| Formula | Space group | Theory | Estimated lowest 4f→5d absorption energy of Ce³⁺ [eV] |
|---|---|---|---|
| tetragonal La5LuSi12N22 | P4nc | r2SCAN+U ΔSCF, scaled to measurement | 2.77 |